DFT results

vdW-DF-cx run on IrCoNi₂Al₄ in I4mm (remark: doubtful: it includes the strain energy of another functional's geometry) finished: formation energy = -0.69 eV per atom
PBEsol+D3(BJ) run on AlB₅N₆ in C2 (remark: doubtful: it includes the strain energy of another functional's geometry) finished: formation energy = -1.25 eV per atom
HSE06 run on RhCoPt2 in R-3m (remark: doubtful: it includes the strain energy of another functional's geometry) finished: formation energy = -0.20 eV per atom
rev-vdW-DF2 run on Y₂RhAl₈ in P4/mmm (remark: doubtful: it includes the strain energy of another functional's geometry) finished: formation energy = -0.57 eV per atom
r2SCAN run on Zr₅CdPb₃ in P6₃/mcm finished: formation energy = -0.36 eV per atom
LDA run on CaSn₂ in R3̄m (remark: doubtful: it includes the strain energy of another functional's geometry) finished: formation energy = -0.51 eV per atom
HSE06 run on In2Ga3Al2P7 in R3m (remark: doubtful: it includes the strain energy of another functional's geometry) finished: formation energy = -0.49 eV per atom
LDA run on Ni₂InSn₃ in P4₂/mcm (remark: doubtful: it includes the strain energy of another functional's geometry) finished: formation energy = -0.12 eV per atom
BEEF-vdW run on Ti₃W₄ in R3̄m finished: formation energy = -0.01 eV per atom
r2SCAN run on Ca₄ZnCu₅Al₂ in Amm2 finished: formation energy = -0.21 eV per atom
MACE-MPA-0 (machine-learned potential) run on ZrGeO₄ (zirconium orthogermanate) in P2₁/c finished: formation energy = -2.56 eV per atom
MACE-MPA-0 (machine-learned potential) run on Cd3Zn2SeTe2S2 in Pm finished: formation energy = -0.56 eV per atom